DFT results

At the DFT (PBEsol) level, O on N's site in a stack of amorphous HfO₂ between TaN(001) electrodes (electrode plane in contact with the oxide, interface 1, first shell of 1 Hf + 5 Ta, defect coverage 8.0×10¹³ cm⁻²) (remark: one site in one model) shows a net atomic charge of O from Bader analysis of -1.37 e.

According to r2SCAN+rVV10//rev-vdW-DF2, the reaction ScI3* + AlCl2* → AlCl2I* + ScI2* on Al/Sc-terminated Al3Sc(111) (remark: this method puts whole depositions too far uphill) has a reaction energy at infinite separation of the adsorbed species of 0.81 eV.

According to LAK on r2SCAN geometries, an O atom (bonded to 3 Ga at 1.84 to 1.97 Å) in amorphous Ga₂O₃ (a-Ga₂O₃) (sample 3, generated by quenching, no defect introduced) (remark: such values missed their lab check; a learned potential made the glass) has a ¹⁷O quadrupolar coupling constant C_Q of 5.18 MHz.

At the r2SCAN+rVV10//rev-vdW-DF2 level, the loss of one H atom from adsorbed AlHCl₂ to the Ni(111) surface, leaving AlCl₂* and H* (remark: the same calculation in rev-vdW-DF2 missed its lab check; the saddle is mainly another motion than the bond's breaking) shows an energy barrier for the surface reaction from the adsorbed initial state of 0.16 eV and a transition-state energy relative to the gas-phase reactant of -1.97 eV.

At the transition-state theory on rev-vdW-DF2//r2SCAN+rVV10 level, the reaction [C5H7O2]* + Hf(OtBu)4 → OtBu* + [C5H7O2]Hf(OtBu)3* (Hf(OtBu)4 = tetrakis(tert-butoxo)hafnium) at a full inhibitor layer of acetylacetone (enol) (bound by Hacac + OH* → C5H7O2* + H2O; 3.3 per nm²) on amorphous HfO2 with 6.7 OH per nm² (1.19 nm² cell, gas at 10 Pa) (remark: not checked against measurements; a higher saddle may lie on the way; an unconfirmed saddle; crowded by its periodic images; one patch of a glass that a learned potential made; with estimated vibrations) shows an Arrhenius parameter Ea for the rate constant from the adsorbed state at 250 °C of 3.59 eV and a log k (base 10, k in s⁻¹) for the surface reaction from the adsorbed state at 250 °C of -25.9.

At the harmonic transition-state theory on rev-vdW-DF2 level, cyclo[CCCH₂CH₂CCHCH₂CH](ads) + O(ads) → cyclo[CCCH₂CH₂CCCH₂CH](ads) + OH(ads) on Rh(211) (remark: this method missed its lab check on barriers) shows a log₁₀(k1/s⁻¹), forward step, per site with θ = 1 for each adsorbed reactant, T = 200 °C of 0.4, a log₁₀(k1/s⁻¹), forward step, per site with θ = 1 for each adsorbed reactant, T = 300 °C of 2.6, a log₁₀(k1/s⁻¹), forward step, per site with θ = 1 for each adsorbed reactant, T = 400 °C of 4.2 and a log10 of the backward rate constant in site⁻¹ s⁻¹ at 300 °C and unit coverages of -4.3.

At the ωB97M-V//ωB97X-D3(BJ) level, gaseous FeCpMe(CO)⁺ (quartet, cation of: carbonyl(cyclopentadienyl)(methyl)iron) (remark: a ground state's spin is unsure) shows a doublet–quartet electronic energy gap (ED − EQ) of 0.19 eV.

At the r2SCAN+rVV10//rev-vdW-DF2 level, CH₂CO(ads) on Ru(10-11) (remark: the same calculation in rev-vdW-DF2 missed its lab check on binding energies) shows a ΔG_ads (harmonic approximation, 200 °C, 10 Pa) of -1.48 eV, a ΔG_ads (harmonic approximation, 300 °C, 10 Pa) of -1.20 eV and a ΔG_ads (harmonic approximation, 400 °C, 10 Pa) of -0.92 eV.

At the HSE06-D3(BJ)//r2SCAN+rVV10 with a ωB97M-V cluster correction level, the etch step (*Ge)3GeF + H2O(g) → (*Ge)2GeF(OH) + *GeH (H2O breaking the Ge-Ge back bond) on H-terminated Ge(111) (one H per surface Ge atom) (in-plane cell area of 1.25 nm²) (remark: r2SCAN+rVV10 missed its lab check on barriers) shows a barrier height ΔE‡ above the adsorbed pre-reaction complex of 2.16 eV, a transition-state energy minus the sum of the isolated reactant energies of 1.85 eV and a backward barrier of 1.26 eV.

According to scalar-relativistic CCSD(T), the isolated neutral Cr–Sr diatomic system (lowest-energy spin-unrestricted solution found) (remark: less sure, as one determinant describes the pair poorly; unlike r2SCAN's) has a net number of unpaired electrons at 1.5 Å of 2.

According to B3LYP-D4/C-PCM, transition state 1 in the aqueous-phase W–O scission of the WO₃ model cluster WO₂(OH)-OWO₂OH by HBr (3 further explicit waters, etchant at 1 mol/L, its parts already together, a path on which the metal first binds the new group; at this point: W-Br forms) has a r(W–O_leaving) of 2.027 angstrom, a modulus of the imaginary frequency ωi of 43 cm^-1, a d(W–Br) of the forming bond of 3.795 angstrom and a forming bond–leaving group bond angle of 53 deg.

At the DFT (r2SCAN) level, a Ga atom (bonded to 4 O; 2.92 Å from the defect) at interstitial H (charge +1; as a hydroxyl; nearest metals Ga at 2.5 Å, Ga at 2.6 Å, Zn at 2.6 Å, In at 2.7 Å and Ga at 2.9 Å) in amorphous InGaZnO4 of low density (5.24 g/cm³) (remark: not checked against measurements; a learned potential made the glass; without the cell's charged background, about 0.2 eV higher per unit of positive charge; with the core hole its sign may differ) shows an initial-state gallium 1s core-electron binding energy minus its mean value in the film without defects of 0.28 eV and an initial-state Ga 1s core-level binding energy shift relative to the same atom in the defect-free structure of 0.30 eV.

At the hybrid DFT (HSE06) level, the N(O)-N(O) complex in A-type La₂O₃ (most favourable atomic arrangement for each defect charge) (remark: the supercell may bias an open shell's anisotropy; not checked against measurements) shows a formation energy change ΔE_form at the VBM for defect charge +3 and a -1.5% hydrostatic change in cell volume of 171 meV, a formation energy change ΔE_form at the VBM for defect charge +3 and a +1.5% hydrostatic change in cell volume of -179 meV, a ΔE_form (-2% biaxial strain, (001) plane, q = +3, EF at VBM) of 157 meV, a ΔE_form (+2% biaxial strain, (001) plane, q = +3, EF at VBM) of 68 meV, a formation enthalpy change of the defect in charge state +3 with uniaxial loading along [100] to -1% strain, preferred orientation, Fermi energy at the valence-band edge of 44 meV and a formation enthalpy change of the defect in charge state +3 with uniaxial loading along [100] to +1% strain, preferred orientation, Fermi energy at the valence-band edge of -3 meV.

According to HSE06 on r2SCAN geometries, an O atom (bonded to 1 In, 1 Ga and 1 Zn; 2.46 Å from the defect) at an O vacancy holding two H (charge +2; as one H on metal and a hydroxyl; the missing O was bonded to 3 In and 1 Zn; nearest metals Zn at 1.8 Å, In at 2.1 Å, In at 2.4 Å, In at 2.4 Å and Ga at 3.8 Å) in a-InGaZnO (In:Ga:Zn = 2:1:1) (remark: such values missed their lab check; a learned potential made the glass) has a ¹⁷O quadrupolar coupling constant C_Q of 5.39 MHz.

According to DFT (r2SCAN), Hg segregated at the Σ5 (210)[001] symmetric tilt grain boundary in fcc Al (areal solute density 1/0.89 nm⁻²) (remark: only its sign was checked against measurements) has an effect of solute on work of separation, per solute atom, Rice-Wang (positive = cohesion-enhancing, negative = embrittling), ground-state solute site on either fracture surface of -0.53 eV and a change in work of separation per area, solute in the most favourable surface site on either side of the fracture of -0.10 J m-2.

At the DFT (r2SCAN) level, polar orthorhombic (Pca21) ZrO2 with Ba on 3.12% of the cation sites and compensating vacancies on 1.56% of the O sites ((001) film at -1% biaxial strain, one quasi-random Zr31BaO63 cell, single domain, axis 1 the long one and 3 along the polarization as counted from fluorite) (remark: not checked against measurements) shows a stiffness tensor element c11 of 376 GPa, a stiffness tensor element c22 of 354 GPa, a stiffness tensor element c33 of 368 GPa, a stiffness tensor element c23 of 124 GPa, a stiffness tensor element c13 of 112 GPa and a stiffness tensor element c12 of 150 GPa.

According to HSE06-D3(BJ)//r2SCAN+rVV10, the reaction H2(g) + Cl* → H* + HCl(g) (exchange with a surface group; the two bonds swap partners) at a surface Si atom that is rebonded to a step on Cl/Si(001)-(2×1) with rebonded SB-type steps (surface supercell of 4.73 nm²) (remark: not checked against measurements; includes a rearrangement after desorption) has a desorption energy of the gaseous product of -0.04 eV.

According to ωB97X-D3(BJ), an intermediate of the gas-phase ligand exchange Al(N(CH3)2)3 + Al(CH3)3 → Al(N(CH3)2)2(CH3) + Al(N(CH3)2)(CH3)2 (singlet, with both the reactant and the product bonds) has an entropy relative to the separated reactants at 298 K and 1 bar of -199.0 J/(mol K) and a Hirshfeld charge of the first reactant fragment of 0.01 e.

According to scalar-relativistic Hartree-Fock, the isolated neutral Tc–Sn diatomic system (lowest-energy electronic solution found, head-on encounter, energy as ECM) (remark: not checked against measurements) has a r_min(E = 1 eV) of 2.217 angstrom, a r_min(E = 3 eV) of 2.070 angstrom, a r_min(E = 10 eV) of 1.816 angstrom, a r_min(E = 30 eV) of 1.539 angstrom, a r_min(E = 100 eV) of 1.226 angstrom and a r_min(E = 300 eV) of 0.952 angstrom.

According to ωB97M-V/SMD//B3LYP-D4, HF-induced Si–C bond scission in SiF₃–CH₃ (low-k OSG cluster model) in water (1 further explicit water, etchant at 1 mol/L, associative path) (remark: this method missed its lab check) has a maximum Gibbs energy rise from the reactants or any minimum to a later transition state at 25 °C of 145.9 kJ/mol, a log10 of the reaction rate per bond in 1/s from the Eyring equation at 25 °C with 1 M etchant of -12.8 and a decimal logarithm of the second-order Eyring rate coefficient per bond in dm³ mol⁻¹ s⁻¹ at 25 °C and infinite dilution of -12.8.

According to rev-vdW-DF2 on r2SCAN+rVV10 geometries, the reaction P=O + H2O → P(OH)-OH of one molecule with one P=O bond in borophosphosilicate glass (Si₂₈B₆P₄O₇₅, B:P:Si = 3:2:14) (one reacting P=O bond (1.46 Å, chosen for a low TS), attacked P center bonded to 4 O in all, the bond's O to 1 P) (remark: not checked against measurements; the glass is a bond-switching model) has an E(pre-reaction complex) − E(empty glass) − E(free molecule) of 0.00 eV.

According to r2SCAN+rVV10//rev-vdW-DF2, the reaction Si2H6* → SiH3SiH2* + H* on Si-terminated C54-TiSi2(111) precovered with 8.8 Si per nm² (1.36 nm² cell) (remark: the same calculation in rev-vdW-DF2 missed its lab check on clean surfaces' barriers; it binds differently on the clean surface) has a ΔETS relative to the clean surface (gas-phase reference for both) of 1.03 eV.

According to optB88-vdW//r2SCAN+rVV10, the reaction O-[C5H10F3Si]* + Ru(EtCp)2 → O-Ru(EtCp)* + [C5H10F3Si]EtCp (Ru(EtCp)2 = bis(ethylcyclopentadienyl)ruthenium) at a full inhibitor layer of (dimethylamino)dimethyl(3,3,3-trifluoropropyl)silane (bound by SiMe2(C2H4CF3)(NMe2) + H* → SiC5H10F3* + C2H7N; 0.7 per nm²) on methylated amorphous SiO₂ with 2.8 Si-CH₃/nm² and 1.4 OH/nm² (model of SiOCH) (supercell area of 1.45 nm²) (remark: not checked against measurements; one patch of a glass that a learned potential made; the slab may have a lower form) has a ΔEr for forming the adsorbed products from the non-interacting reactants of 2.04 eV and an overall energy change of reaction from isolated reactants to isolated products of 3.49 eV.

According to r2SCAN-D4//ωB97X-D3(BJ), the gas-phase dissociative ionization e⁻ + PdCp(NH2) → PdCp + NH2⁺ + 2 e⁻ (remark: not checked against measurements; a structure keeps a stray imaginary mode) has a thermodynamic threshold energy at 0 K of 13.56 eV.

According to DFT (r2SCAN), the V(Zn)-Hᵢ complex in wurtzite OZn [P6₃mc] (charge -1, Cs symmetry, local vibrational mode: the 3rd highest of 5 found about its light atoms, a bend or wag of H across its bond to O) (remark: further local modes may be missing) has a harmonic vibrational wavenumber of 875 cm^-1, a harmonic frequency with the defect's H replaced by D of 655 cm^-1 and a harmonic frequency ω with an O atom 0.98 Å away from the defect's H labeled as ¹⁸O instead of ¹⁶O of 871 cm^-1.

According to B3LYP-D4/C-PCM, the first transition state in the aqueous cleavage of the Si-O bond of Si(OSiH3)2(OH)-OH (a cluster model of SiO2) by HF with H3O⁺ (3 further explicit waters, etchant at 1 mol/L, its parts already together, associative path; at this point: Si-F forms and H transfer) has a r(Si–O_leaving) of 1.658 angstrom, a modulus of the imaginary frequency ωi of 228 cm^-1, a d(Si–F) of the forming bond of 2.224 angstrom and a forming bond–leaving group bond angle of 80 deg.

At the LAK on r2SCAN geometries level, an O atom (bonded to 2 Ga and 1 Zn at 1.83 to 1.94 Å) in a-InGaZnO (In:Ga:Zn = 1:3:2) (sample 1, generated by quenching, no defect introduced) (remark: such values missed their lab check; a learned potential made the glass) shows a ¹⁷O quadrupolar coupling constant C_Q of 5.11 MHz.

According to DFT (r2SCAN), a Si dangling bond (backed by three O) near the interface of SiO2 on the polar faces of 4H-SiC (4.6 Å into the amorphous SiO2 from interface 1, the Si face, (0001), of 4H-SiC against SiO2, total charge 0, reaction: Si-H + HCl → Si-Cl + H2) (remark: one path at one site in one model; the products have a lower arrangement; not checked against measurements) has an energy of the final state with respect to the neutral passivated site alone and a free HCl molecule of -0.53 eV.

At the HISS level, amorphous indium zinc oxide (2:1 In:Zn) with one O replaced by N (4-fold O site, pre-defect In–O distances 2.05/2.10/2.20/2.34 Å) (remark: a learned potential made the glass; not checked against measurements, and a related check on crystals missed; a single hole may be bound too weakly; one site in one model) shows a (+/0) charge transition level below the CBM of 0.05 eV, a (0/-) charge transition level below the CBM of 0.10 eV, a (+/0) charge transition level above the VBM of 2.72 eV and a (0/-) charge transition level above the VBM of 2.67 eV.

At the r2SCAN+rVV10 level, a free-standing ZrO₂ slab (parent phase: polar orthorhombic Pca21, orientation: (101), cation layers: 8) (polar axis [001], NH₃-covered surfaces (1 NH₃/37 Å² each)) (remark: not checked against measurements; it may have no barrier to the lower form; only metastable) shows a mean bond distance to the cation for 1-coordinate NH₂ on the negatively polarised face of 2.05 angstrom, an avg. Bader partial charge of NH₂ (bound to 1 cation, negative polar surface) of -0.57 e, an average bond length d_avg of O coordinated to 2 metal atoms at the surface with negative polarization charge of 1.96 angstrom, a mean net atomic charge from Bader analysis for oxygen bonded to 2 cations on the face at the negative end of the polarisation of -1.23 e, an average bond length d_avg of O coordinated to 3 metal atoms at the surface with negative polarization charge of 2.13 angstrom and a mean net atomic charge from Bader analysis for oxygen bonded to 3 cations on the face at the negative end of the polarisation of -1.33 e.

At the ωB97M-V//ωB97X-D3(BJ) level, the gas-phase fragmentation [GeHI₃]⁺ (rearranged structure) → [GeHI₂]⁺ + I (remark: not checked against measurements) shows an E_diss at 0 K of 0.87 eV.

According to PBEsol + Boltzmann transport with a constant mean free path, B₂CLu [Pbam] (r2SCAN-optimized geometry with lattice parameters c < a < b) (remark: the same calculation in r2SCAN missed its lab check; so anisotropic that a polycrystal's value can lie far from the mean) has a Hall carrier density at 295 K from the absolute value of the average Hall coefficient of 3.41 ×10²² cm⁻³ and a Hall mobility at 295 K divided by the mean free path in nm of 1.01 cm² V⁻¹ s⁻¹.